Simulation summary

B3PW91 run on SnPb3S2Se2 [No. 8] (remark: doubtful: it includes the strain energy of another functional's geometry) finished: energy of mixing from Pb2SSe and Sn2SSe in the C2/m structure = 0.761 meV/atom